DFT results

| crystal | space group | theory | result |
|---|---|---|---|
| MgTiPt | P-3m1 | r2SCAN | λ at the reflectance dip 420 nm; minimum reflectance of the dip 37 % |
| Sr₂SI₂ | No. 166 | r2SCAN+rVV10 | electron mass m* in the basal (ab) plane 0.54 m_e; conduction-band effective mass along c 45 m_e |
| CaLaNi₂Ga₄ | No. 38 | r2SCAN | atomic volume 18.8 Å³ per atom |
| Mg₃Au₂Sn | No. 123 | r2SCAN | interband contribution to ε2 at 3 eV 5.1; interband contribution to ε2 at 5 eV 2.2 |
| ZnGa₂Se₃S | No. 1 | r2SCAN | K/G 1.61; longitudinal sound velocity 4.18 km/s; shear-wave speed cs 2.44 km/s; average sound velocity 2.70 km/s; θD 281 K; lower limit of lattice thermal conductivity 0.62 W/(m K) |
| C₁₅H₁₁NOS₂ | No. 2 | r2SCAN+rVV10 | elastic stiffness C24 9.1 GPa; elastic stiffness C25 -1.0 GPa; elastic stiffness C26 -2.1 GPa; elastic stiffness C34 0.0 GPa; elastic stiffness C35 0.0 GPa; elastic stiffness C36 0.4 GPa |
| Mo₂Zn₉Ga₃ | No. 164 | r2SCAN | reflectivity for light of wavelength 450 nm 49 %; reflectivity for light of wavelength 550 nm 41 %; reflectivity for light of wavelength 633 nm 38 %; reflectivity for light of wavelength 650 nm 38 % |
| RbBaCuCl₄ | No. 11 | r2SCAN+rVV10 | m*_DOS (electrons) 0.46 m_e; effective conduction band density of states (300 K) 7.8e+18 per cm³; gap to the next-higher conduction band 0.78 eV; hole effective mass 5.2 m_e; hole DOS effective mass 8.3 m_e; effective density of states at the valence band edge at 300 K 6e+20 per cm³ |